Calculated properties

formula & space group & case & functional & remark & energy to exchange two nearby atoms [eV] \\
\hline
cubic strontium titanate & Pm-3m & Sr_Ti + Ti_Sr antisite pair, charge: 0 & r2SCAN meta-GGA & - & 8.53 \\
Ni2HfSb & P63/mmc & Hf_Sb + Sb_Hf antisite pair, charge: 0 & r2SCAN meta-GGA & - & 3.30 \\
SiS (silicon monosulfide) & Cmc21 & S_Si + Si_S antisite pair, charge: 0 & r2SCAN+rVV10 & - & 3.26 \\
Mg3MoO6 & R3 & Mg and Mo on each other's sites, charge: 0 & r2SCAN meta-GGA & - & 2.39 \\
cubic zirconium oxysulfide & - & O_S + S_O antisite pair, charge: 0 & r2SCAN meta-GGA & - & 2.62 \\
cubic magnesium silicide & - & Mg_Si + Si_Mg antisite pair, charge: 0 & r2SCAN meta-GGA & - & 4.34 \\
Lu2WO6 & P2/c & Lu_W + W_Lu antisite pair, charge: 0 & r2SCAN meta-GGA & - & 2.58 \\
Ni7PtSi8 & P-1 & Ni and Pt on each other's sites, charge: 0 & r2SCAN meta-GGA & - & -0.01 \\
GaAl3As4 & P-43m & Al and Ga on each other's sites, charge: 0 & r2SCAN meta-GGA & - & -0.01 \\
ordered Cd0.125Zn0.875Se & F-43m & Cd_Zn + Zn_Cd antisite pair, charge: 0 & r2SCAN meta-GGA & - & -0.22 \\
La6HfO12 & R-3 & Hf and La on each other's sites, charge: 0 & r2SCAN meta-GGA & - & 0.36 \\
Heusler Co2ZrSn & Fm-3m & Sn and Zr on each other's sites, charge: 0 & r2SCAN meta-GGA & - & 2.88 \\
HfNb2C2 & Immm & Hf and Nb on each other's sites, charge: 0 & r2SCAN meta-GGA & - & 0.48 \\
MnB4 (manganese tetraboride) & Pnnm & B_Mn + Mn_B antisite pair, charge: 0 & r2SCAN meta-GGA & ends as another defect, in which an exchanged atom lies far from the site that it was given & 4.95 \\
epsilon-indium monoselenide & - & In_Se + Se_In antisite pair, charge: 0 & r2SCAN+rVV10 & ends as another defect, in which an exchanged atom lies far from the site that it was given & 4.48 \\
molybdenite (molybdenum disulfide) & P63/mmc & Mo_S + S_Mo antisite pair, charge: 0 & r2SCAN+rVV10 & - & 8.57 \\
half-Heusler titanium nickel tin & - & Sn_Ti + Ti_Sn antisite pair, charge: 0 & r2SCAN meta-GGA & - & 3.91 \\
La3MoO7 & P212121 & La_Mo + Mo_La antisite pair, charge: 0 & r2SCAN+U & - & 2.47 \\
Ti2Ni9Rh & P4/mmm & Ni_Rh + Rh_Ni antisite pair, charge: 0 & r2SCAN meta-GGA & - & -0.64 \\
ScCoB4 & Pbam & B_Co + Co_B antisite pair, charge: 0 & r2SCAN meta-GGA & - & 3.90 \\
Pt2Sc2O7 & Fd-3m & Pt_Sc + Sc_Pt antisite pair, charge: 0 & r2SCAN meta-GGA & - & 2.80 \\
YRu4Sn6 & I-42m & Sn and Y on each other's sites, charge: 0 & r2SCAN meta-GGA & - & 2.21 \\
Hf3GeO8 & P-43m & Ge_Hf + Hf_Ge antisite pair, charge: 0 & r2SCAN meta-GGA & - & 2.25 \\
Pd3In7 & Im-3m & In_Pd + Pd_In antisite pair, charge: 0 & r2SCAN meta-GGA & - & 1.93 \\